DFT results

Formula	Case	Method	Remark	⁷¹Ga quadrupolar coupling constant C_Q [MHz]	Electric field gradient asymmetry parameter
amorphous InGaZnO4 of low density (4.75 g/cm³)	Ga atom (bonded to 4 O at 1.81 to 1.91 Å) (the lower in coupling of 2 such), defect-free, quenched sample 1	r²SCAN	such values missed their lab check; a learned potential made the glass	-21.0	0.54